DFT results

HZO (space group Pc, #7), Sb_{Hf}, spin state with total moment 0 μB for defect charge +1 and 1 μB for defect charge 0 by r2SCAN meta-GGA (remark: one charge is never the lowest (negative U); the host also self-traps holes; such energies were too low in their lab check) => vertical emission energy if radiative (hole capture at charge 0) 1.45 eV, vertical photoionization energy (hole release from charge +1) 4.08 eV
ZB indium phosphide, Rh_{In}, spin state with total moment 0 μB for defect charge +2 and 1 μB for defect charge +1 by HSE06 hybrid DFT (remark: such energies were too low in their lab check) => vertical emission energy if radiative (electron capture at charge +2) 1.01 eV, vertical photoionization energy (hole release from charge +2) 0.33 eV
alpha-quartz silica (space group P3_221, #154), V_{O}-F_{O} pair, net spin moment: 0 μB for charge +3, 1 μB for charge +2, metastable defect configuration for charge +3 by HSE06 hybrid DFT (remark: one charge is never the lowest (negative U); the pair isn't bound at some charges; an unsure charge correction; such energies were too low in their lab check) => vertical emission energy if radiative (electron capture at charge +3) 3.59 eV, vertical photoionization energy (hole release from charge +3) 4.23 eV
α-gallium nitride, As_{N}-As_{N} pair, spin state with total moment 0 μB for defect charge +2 and 1 μB for defect charge +1 by r2SCAN meta-GGA (remark: such energies were too low in their lab check) => vertical emission energy if radiative (electron capture at charge +2) 0.94 eV, vertical photoionization energy (hole release from charge +2) 1.43 eV
IGZO (space group P2/m, #10), V_{Zn}-Sn_{In} pair, ordered-cation cell, In site, coordination number 6 (O), d_avg = 2.19 Å, M = 1 μB (q = 0), M = 0 μB (q = -1) by HSE06 hybrid DFT (remark: one charge is never the lowest (negative U); such energies were too low in their lab check) => vertical emission energy if radiative (electron capture at charge 0) 0.74 eV, vertical photoionization energy (electron release from charge -1) 2.99 eV, vertical photoionization energy (hole release from charge 0) 2.28 eV
rutile TiO2 (space group P42/mnm), Co on Ti's site, net spin 3 μB at charge +2 and 2 μB at charge +1 by HISS (remark: the same atoms are lower as another defect; one charge is never the lowest (negative U); depends on the cell's size; such values missed their lab check) => vertical emission energy if radiative (electron capture at charge +2) 1.75 eV
ceria (CeO2) (space group Fm-3m, #225), Sc_{Ce}, spin state with total moment 3 μB for defect charge +2 and 2 μB for defect charge +1 by r2SCAN meta-GGA (remark: the same atoms are lower as another defect; such energies were too low in their lab check) => vertical emission energy if radiative (electron capture at charge +2) 1.15 eV, vertical photoionization energy (hole release from charge +2) 1.08 eV
baddeleyite (zirconia), As_{Zr}, spin state with total moment 1 μB for defect charge 0 and 0 μB for defect charge -1 by HSE06 hybrid DFT (remark: one charge is never the lowest (negative U); the host also self-traps holes; such energies were too low in their lab check) => vertical emission energy if radiative (hole capture at charge -1) 0.83 eV, vertical photoionization energy (hole release from charge 0) 3.13 eV
beta-silicon nitride, Tc_{Si}, spin state with total moment 1 μB for defect charge 0 and 0 μB for defect charge -1 by HSE06 hybrid DFT (remark: such energies were too low in their lab check) => vertical emission energy if radiative (electron capture at charge 0) 1.99 eV, vertical photoionization energy (electron release from charge -1) 3.33 eV, vertical emission energy if radiative (hole capture at charge -1) 2.44 eV, vertical photoionization energy (hole release from charge 0) 3.78 eV
monoclinic HfO2 (space group P21/c), interstitial Ni, net spin 1 μB at charge +3 and 0 μB at charge +2 by DD-r2SCAN (remark: such values missed their lab check) => vertical emission energy if radiative (electron capture at charge +3) 4.56 eV, vertical photoionization energy (electron release from charge +2) 6.36 eV
hexagonal lanthanum oxide, Cr_{La}, net spin moment: 4 μB for charge -1, 5 μB for charge -2, metastable defect configuration for charge -1 by HSE06 hybrid DFT (remark: one charge is never the lowest (negative U); the spin is unsure; the host also self-traps holes; such energies were too low in their lab check) => vertical emission energy if radiative (hole capture at charge -2) 2.81 eV
diamond cubic Si (space group Fd-3m), Pt on Si's site next to interstitial O, net spin 0 μB at charge 0 and 1 μB at charge -1 by HISS (remark: such values missed their lab check) => vertical emission energy if radiative (electron capture at charge 0) 0.21 eV, vertical photoionization energy (electron release from charge -1) 0.48 eV, vertical emission energy if radiative (hole capture at charge -1) 0.94 eV, vertical photoionization energy (hole release from charge 0) 1.21 eV
h-boron nitride (space group P6_3/mmc, #194), Be_{B}, spin state with total moment 1 μB for defect charge 0 and 0 μB for defect charge -1 by r2SCAN meta-GGA (remark: such energies were too low in their lab check) => vertical emission energy if radiative (electron capture at charge 0) 4.17 eV, vertical photoionization energy (electron release from charge -1) 4.50 eV, vertical emission energy if radiative (hole capture at charge -1) 0.29 eV, vertical photoionization energy (hole release from charge 0) 0.62 eV
4H-silicon carbide, V_{C}-B_{C} pair, kk configuration on C sites, total magnetic moment 0 μ_B for q = +1 and 1 μ_B for q = 0 by DD-r2SCAN (remark: such values missed their lab check) => vertical emission energy if radiative (electron capture at charge +1) 0.87 eV, vertical photoionization energy (electron release from charge 0) 2.11 eV, vertical emission energy if radiative (hole capture at charge 0) 1.40 eV, vertical photoionization energy (hole release from charge +1) 2.63 eV
alpha-alumina (space group R-3c, #167), C_{Al}, spin state with total moment 1 μB for defect charge +2 and 0 μB for defect charge +1 by HSE06 hybrid DFT (remark: such energies were too low in their lab check) => vertical emission energy if radiative (electron capture at charge +2) 5.98 eV, vertical photoionization energy (hole release from charge +2) 2.13 eV
C-type yttrium oxide, Sb_{Y}, on Y bonded to 6 O at 2.28 Å on average, magnetization 1 μB per cell at charge -1 and 0 μB per cell at charge -2 by HSE06 hybrid DFT (remark: one charge is never the lowest (negative U); such energies were too low in their lab check) => vertical emission energy if radiative (electron capture at charge -1) 0.27 eV, vertical photoionization energy (electron release from charge -2) 2.52 eV